Relaxed structures from a DFT study of the reaction H2O → OH* + H* (dissociative adsorption) on W(110), with half a layer of O in threefold hollows (2×1)

They can include metastable forms and reference structures, such as a clean host or a free molecule. Learned potentials proposed many of the starting structures, and made any amorphous part.

A slab (H2O9W64), relaxed in r2SCAN+rVV10 with the first 32 atoms held:
75
Lattice="10.9511 0 0 -3.6504 10.3248 0 0 0 22.5" pbc="T T F"
W 0.913 1.291 6
W 3.65 1.291 6
W 6.388 1.291 6
W 9.126 1.291 6
W 0 3.872 6
W 2.738 3.872 6
W 5.475 3.872 6
W 8.213 3.872 6
W -0.913 6.453 6
W 1.825 6.453 6
W 4.563 6.453 6
W 7.301 6.453 6
W -1.825 9.034 6
W 0.913 9.034 6
W 3.65 9.034 6
W 6.388 9.034 6
W 0 0 8.235
W 2.738 0 8.235
W 5.476 0 8.235
W 8.213 0 8.235
W -0.913 2.581 8.235
W 1.825 2.581 8.235
W 4.563 2.581 8.235
W 7.301 2.581 8.235
W -1.825 5.162 8.235
W 0.913 5.162 8.235
W 3.65 5.162 8.235
W 6.388 5.162 8.235
W -2.738 7.744 8.235
W 0 7.744 8.235
W 2.738 7.744 8.235
W 5.475 7.744 8.235
W 0.894 1.31 10.506
W 3.63 1.301 10.459
W 6.378 1.298 10.498
W 9.113 1.307 10.472
W -0.008 3.884 10.505
W 2.72 3.885 10.457
W 5.469 3.881 10.495
W 8.207 3.877 10.469
W -0.921 6.465 10.497
W 1.81 6.474 10.453
W 4.554 6.462 10.497
W 7.284 6.463 10.458
W -1.838 9.045 10.5
W 0.891 9.05 10.464
W 3.64 9.044 10.495
W 6.369 9.041 10.457
W 9.034 5.244 12.65
W 5.368 0.081 12.668
W 10.845 0.063 12.653
W 7.286 2.547 12.699
W 1.836 2.557 12.707
W 4.448 2.664 12.659
W 0.934 5.147 12.699
W 6.408 5.134 12.714
W 3.559 5.248 12.655
W 0.011 7.723 12.717
W 5.493 7.712 12.715
W 2.637 7.829 12.659
W 8.114 7.824 12.666
W -0.909 10.303 12.721
W 4.567 10.285 12.701
W 9.908 2.627 12.766
O 1.317 0.904 13.871
O 6.824 0.901 13.865
O 5.897 3.48 13.852
O 0.527 3.553 13.888
O -0.485 6.067 13.851
O 4.986 6.064 13.857
O -1.41 8.649 13.864
O 4.071 8.639 13.856
O 9.565 2.422 15.026
H 9.378 1.53 15.346
H -0.528 2.708 15.383

A slab (H2O9W64), relaxed in r2SCAN+rVV10 with the first 32 atoms held:
75
Lattice="10.9511 0 0 -3.6504 10.3248 0 0 0 22.5" pbc="T T F"
W 0.913 1.291 6
W 3.65 1.291 6
W 6.388 1.291 6
W 9.126 1.291 6
W 0 3.872 6
W 2.738 3.872 6
W 5.475 3.872 6
W 8.213 3.872 6
W -0.913 6.453 6
W 1.825 6.453 6
W 4.563 6.453 6
W 7.301 6.453 6
W -1.825 9.034 6
W 0.913 9.034 6
W 3.65 9.034 6
W 6.388 9.034 6
W 0 0 8.235
W 2.738 0 8.235
W 5.476 0 8.235
W 8.213 0 8.235
W -0.913 2.581 8.235
W 1.825 2.581 8.235
W 4.563 2.581 8.235
W 7.301 2.581 8.235
W -1.825 5.162 8.235
W 0.913 5.162 8.235
W 3.65 5.162 8.235
W 6.388 5.162 8.235
W -2.738 7.744 8.235
W 0 7.744 8.235
W 2.738 7.744 8.235
W 5.475 7.744 8.235
W 0.894 1.309 10.507
W 3.63 1.301 10.46
W 6.378 1.298 10.496
W 9.114 1.307 10.472
W -0.008 3.883 10.506
W 2.72 3.885 10.458
W 5.467 3.882 10.494
W 8.208 3.877 10.467
W -0.92 6.466 10.496
W 1.81 6.474 10.453
W 4.554 6.462 10.498
W 7.284 6.463 10.458
W -1.838 9.045 10.501
W 0.892 9.05 10.465
W 3.641 9.044 10.497
W 6.37 9.041 10.457
W 9.033 5.243 12.649
W 5.369 0.083 12.669
W 10.848 0.063 12.653
W 7.284 2.547 12.687
W 1.835 2.557 12.709
W 4.448 2.665 12.658
W 0.933 5.147 12.699
W 6.408 5.135 12.713
W 3.559 5.249 12.656
W 0.011 7.721 12.718
W 5.492 7.713 12.714
W 2.637 7.828 12.66
W 8.115 7.821 12.666
W -0.904 10.302 12.72
W 4.568 10.288 12.703
W 9.907 2.626 12.77
O 1.322 0.904 13.861
O 6.829 0.906 13.869
O 5.902 3.477 13.856
O 0.519 3.554 13.887
O -0.486 6.064 13.856
O 4.988 6.065 13.858
O -1.41 8.648 13.863
O 4.072 8.642 13.855
O 9.651 2.299 15.034
H -0.729 2.968 15.443
H 8.784 2.308 15.459

A slab (H2O9W64), relaxed in r2SCAN+rVV10 with the first 32 atoms held:
75
Lattice="10.9511 0 0 -3.6504 10.3248 0 0 0 22.5" pbc="T T F"
W 0.913 1.291 6
W 3.65 1.291 6
W 6.388 1.291 6
W 9.126 1.291 6
W 0 3.872 6
W 2.738 3.872 6
W 5.475 3.872 6
W 8.213 3.872 6
W -0.913 6.453 6
W 1.825 6.453 6
W 4.563 6.453 6
W 7.301 6.453 6
W -1.825 9.034 6
W 0.913 9.034 6
W 3.65 9.034 6
W 6.388 9.034 6
W 0 0 8.235
W 2.738 0 8.235
W 5.476 0 8.235
W 8.213 0 8.235
W -0.913 2.581 8.235
W 1.825 2.581 8.235
W 4.563 2.581 8.235
W 7.301 2.581 8.235
W -1.825 5.162 8.235
W 0.913 5.162 8.235
W 3.65 5.162 8.235
W 6.388 5.162 8.235
W -2.738 7.744 8.235
W 0 7.744 8.235
W 2.738 7.744 8.235
W 5.475 7.744 8.235
W 0.913 1.293 10.503
W 3.629 1.298 10.471
W 6.379 1.301 10.503
W 9.11 1.3 10.462
W -0.009 3.88 10.497
W 2.719 3.883 10.456
W 5.468 3.882 10.493
W 8.197 3.884 10.46
W -0.922 6.461 10.496
W 1.808 6.465 10.46
W 4.552 6.464 10.498
W 7.28 6.461 10.458
W -1.836 9.041 10.499
W 0.888 9.048 10.467
W 3.637 9.048 10.503
W 6.37 9.044 10.458
W 4.471 2.691 12.645
W 5.403 0.083 12.666
W 10.862 0.087 12.663
W 1.844 2.564 12.716
W 7.323 2.559 12.717
W 9.947 2.665 12.66
W 0.931 5.138 12.712
W 6.403 5.14 12.714
W 3.554 5.249 12.665
W 9.029 5.247 12.661
W 0.008 7.714 12.707
W 5.491 7.719 12.714
W 2.641 7.828 12.666
W 8.112 7.825 12.65
W 4.593 10.302 12.719
W 2.784 0.004 12.788
O 1.31 0.925 13.881
O 6.824 0.912 13.863
O 0.43 3.494 13.859
O 5.909 3.486 13.859
O -0.482 6.066 13.854
O 4.988 6.072 13.86
O -1.424 8.593 13.881
O 4.077 8.652 13.86
O 3.69 0.07 14.975
H -0.439 9.626 15.336
H 3.327 0.856 15.409

A slab (H2O9W64), relaxed in r2SCAN+rVV10 with the first 32 atoms held:
75
Lattice="10.9511 0 0 -3.6504 10.3248 0 0 0 22.5" pbc="T T F"
W 0.913 1.291 6
W 3.65 1.291 6
W 6.388 1.291 6
W 9.126 1.291 6
W 0 3.872 6
W 2.738 3.872 6
W 5.476 3.872 6
W 8.213 3.872 6
W -0.913 6.453 6
W 1.825 6.453 6
W 4.563 6.453 6
W 7.301 6.453 6
W -1.825 9.034 6
W 0.913 9.034 6
W 3.65 9.034 6
W 6.388 9.034 6
W 0 0 8.235
W 2.738 0 8.235
W 5.476 0 8.235
W 8.213 0 8.235
W -0.913 2.581 8.235
W 1.825 2.581 8.235
W 4.563 2.581 8.235
W 7.301 2.581 8.235
W -1.825 5.162 8.235
W 0.913 5.162 8.235
W 3.65 5.162 8.235
W 6.388 5.162 8.235
W -2.738 7.744 8.235
W 0 7.744 8.235
W 2.738 7.744 8.235
W 5.476 7.744 8.235
W 0.902 1.298 10.497
W 3.638 1.307 10.472
W 6.369 1.31 10.507
W 9.105 1.301 10.459
W -0.007 3.88 10.494
W 2.732 3.877 10.469
W 5.467 3.885 10.504
W 8.196 3.885 10.457
W -0.922 6.462 10.497
W 1.808 6.463 10.458
W 4.555 6.465 10.496
W 7.286 6.474 10.453
W -1.835 9.044 10.494
W 0.895 9.042 10.456
W 3.638 9.045 10.5
W 6.367 9.05 10.464
W 3.558 5.246 12.649
W 5.369 0.064 12.654
W 10.843 0.082 12.667
W 1.81 2.547 12.697
W 7.311 2.557 12.706
W 9.923 2.665 12.658
W 0.932 5.134 12.713
W 6.41 5.147 12.699
W 9.035 5.249 12.654
W 0.017 7.712 12.714
W 5.486 7.723 12.716
W 2.639 7.824 12.665
W 8.112 7.83 12.658
W -0.908 10.285 12.701
W 4.567 10.304 12.722
W 4.433 2.627 12.766
O 1.349 0.902 13.865
O 6.794 0.905 13.871
O 0.421 3.481 13.851
O 6.001 3.553 13.888
O -0.488 6.066 13.857
O 4.991 6.068 13.851
O -1.404 8.64 13.856
O 4.065 8.65 13.863
O 4.08 2.43 15.025
H 3.884 1.541 15.348
H 4.938 2.712 15.385

A slab (H2O9W64), relaxed in r2SCAN+rVV10 with the first 32 atoms held:
75
Lattice="10.9511 0 0 -3.6504 10.3248 0 0 0 22.5" pbc="T T F"
W 0.913 1.291 6
W 3.65 1.291 6
W 6.388 1.291 6
W 9.126 1.291 6
W 0 3.872 6
W 2.738 3.872 6
W 5.475 3.872 6
W 8.213 3.872 6
W -0.913 6.453 6
W 1.825 6.453 6
W 4.563 6.453 6
W 7.301 6.453 6
W -1.825 9.034 6
W 0.913 9.034 6
W 3.65 9.034 6
W 6.388 9.034 6
W 0 0 8.235
W 2.738 0 8.235
W 5.476 0 8.235
W 8.213 0 8.235
W -0.913 2.581 8.235
W 1.825 2.581 8.235
W 4.563 2.581 8.235
W 7.301 2.581 8.235
W -1.825 5.162 8.235
W 0.913 5.162 8.235
W 3.65 5.162 8.235
W 6.388 5.162 8.235
W -2.738 7.744 8.235
W 0 7.744 8.235
W 2.738 7.744 8.235
W 5.475 7.744 8.235
W 0.902 1.294 10.487
W 3.632 1.298 10.466
W 6.381 1.297 10.499
W 9.114 1.302 10.456
W -0.008 3.88 10.493
W 2.723 3.887 10.479
W 5.46 3.884 10.516
W 8.194 3.885 10.456
W -0.926 6.466 10.496
W 1.808 6.465 10.458
W 4.553 6.467 10.503
W 7.279 6.469 10.462
W -1.838 9.039 10.495
W 0.901 9.048 10.466
W 3.64 9.047 10.503
W 6.371 9.047 10.455
W 5.377 0.093 12.694
W 10.864 0.106 12.653
W 1.792 2.577 12.715
W 4.494 2.625 12.681
W 7.32 2.559 12.701
W 9.944 2.683 12.654
W 6.387 5.128 12.714
W 0.875 5.178 12.693
W 9.008 5.247 12.666
W 3.505 5.273 12.702
W 0.01 7.736 12.72
W 5.483 7.709 12.714
W 2.64 7.796 12.67
W 8.109 7.85 12.663
W -0.928 10.309 12.712
W 4.581 10.298 12.71
O 1.349 0.908 13.889
H 4.183 0.855 13.891
O 6.872 0.9 13.872
O 0.412 3.534 13.858
O 5.96 3.482 13.88
O -0.53 6.09 13.856
O 5.01 6.08 13.883
O -1.411 8.637 13.87
O 4.059 8.646 13.853
O 3.308 3.574 14.141
H 3.594 3.563 15.068

A slab (H2O9W64), relaxed in r2SCAN+rVV10 with the first 32 atoms held:
75
Lattice="10.9511 0 0 -3.6504 10.3248 0 0 0 22.5" pbc="T T F"
W 0.913 1.291 6
W 3.65 1.291 6
W 6.388 1.291 6
W 9.126 1.291 6
W 0 3.872 6
W 2.738 3.872 6
W 5.475 3.872 6
W 8.213 3.872 6
W -0.913 6.453 6
W 1.825 6.453 6
W 4.563 6.453 6
W 7.301 6.453 6
W -1.825 9.034 6
W 0.913 9.034 6
W 3.65 9.034 6
W 6.388 9.034 6
W 0 0 8.235
W 2.738 0 8.235
W 5.476 0 8.235
W 8.213 0 8.235
W -0.913 2.581 8.235
W 1.825 2.581 8.235
W 4.563 2.581 8.235
W 7.301 2.581 8.235
W -1.825 5.162 8.235
W 0.913 5.162 8.235
W 3.65 5.162 8.235
W 6.388 5.162 8.235
W -2.738 7.744 8.235
W 0 7.744 8.235
W 2.738 7.744 8.235
W 5.475 7.744 8.235
W 1.806 6.463 10.45
W 0.898 1.287 10.489
W 3.631 1.301 10.482
W 6.377 1.31 10.505
W 9.111 1.303 10.457
W -0.001 3.872 10.5
W 2.724 3.871 10.476
W 5.473 3.881 10.504
W 8.2 3.886 10.46
W -0.922 6.459 10.494
W 4.554 6.462 10.493
W 7.283 6.466 10.455
W -1.84 9.032 10.485
W 0.898 9.046 10.464
W 6.365 9.04 10.455
W 3.636 9.052 10.5
W 10.869 0.102 12.644
W 3.563 5.298 12.627
W 5.362 0.055 12.714
W 4.482 2.647 12.722
W 7.306 2.563 12.712
W 9.959 2.672 12.662
W 0.929 5.147 12.711
W 6.407 5.138 12.711
W 9.031 5.241 12.659
W 0.015 7.704 12.71
W 5.493 7.732 12.71
W 2.641 7.823 12.666
W 8.117 7.84 12.652
W -0.917 10.282 12.72
W 4.564 10.313 12.711
W 1.835 2.568 12.758
O 1.321 0.857 13.879
O 6.842 0.917 13.882
O 0.416 3.519 13.877
O 5.95 3.521 13.891
O -0.492 6.064 13.851
O 4.991 6.075 13.852
O -1.406 8.596 13.863
O 4.073 8.658 13.855
H 4.111 0.323 14.03
O 3.233 2.784 14.375
H 3.183 3.512 15.008

A slab (H2O9W64), relaxed in r2SCAN+rVV10 with the first 32 atoms held:
75
Lattice="10.9511 0 0 -3.6504 10.3248 0 0 0 22.5" pbc="T T F"
W 0.913 1.291 6
W 3.65 1.291 6
W 6.388 1.291 6
W 9.126 1.291 6
W 0 3.872 6
W 2.738 3.872 6
W 5.476 3.872 6
W 8.213 3.872 6
W -0.913 6.453 6
W 1.825 6.453 6
W 4.563 6.453 6
W 7.301 6.453 6
W -1.825 9.034 6
W 0.913 9.034 6
W 3.65 9.034 6
W 6.388 9.034 6
W 0 0 8.235
W 2.738 0 8.235
W 5.476 0 8.235
W 8.213 0 8.235
W -0.913 2.581 8.235
W 1.825 2.581 8.235
W 4.563 2.581 8.235
W 7.301 2.581 8.235
W -1.825 5.162 8.235
W 0.913 5.162 8.235
W 3.65 5.162 8.235
W 6.388 5.162 8.235
W -2.738 7.744 8.235
W 0 7.744 8.235
W 2.738 7.744 8.235
W 5.476 7.744 8.235
W 0.903 1.3 10.498
W 3.636 1.304 10.453
W 6.374 1.293 10.487
W 9.106 1.298 10.462
W -0.021 3.887 10.518
W 2.721 3.882 10.455
W 5.469 3.879 10.488
W 8.203 3.885 10.481
W -0.92 6.465 10.503
W 1.805 6.468 10.462
W 4.547 6.467 10.491
W 7.285 6.467 10.463
W -1.831 9.044 10.501
W 0.893 9.049 10.457
W 3.637 9.043 10.499
W 6.372 9.048 10.461
W 5.383 0.106 12.655
W 10.853 0.1 12.672
W 1.845 2.559 12.704
W 7.285 2.574 12.721
W 9.974 2.609 12.684
W 4.478 2.69 12.651
W 0.912 5.137 12.711
W 6.325 5.166 12.683
W 3.533 5.255 12.658
W 8.983 5.269 12.729
W 0.004 7.711 12.709
W 5.469 7.748 12.708
W 2.628 7.839 12.67
W 8.105 7.818 12.669
W -0.895 10.293 12.713
W 4.568 10.317 12.714
O 1.348 0.901 13.861
O 6.825 0.899 13.881
O 0.472 3.475 13.872
O 5.895 3.51 13.87
O -0.419 6.082 13.896
O 4.96 6.1 13.859
H 7.858 6.171 13.877
O -1.398 8.661 13.86
O 4.052 8.666 13.857
O 8.783 3.518 14.143
H 9.006 3.479 15.084
